DFT results

Task: estimate the PBE+D4 result for a 2D slab of antimony sulfide (Sb₂S₃) (uniaxially strained by +1.6% along a shortest lattice vector, transverse dimensions unchanged).
Answer: ionization potential 5.78 eV

Q: What does r2SCAN give for a sheet of ScSbTe3 (remark: doubtful)?
A: The ionization potential is 4.70 eV.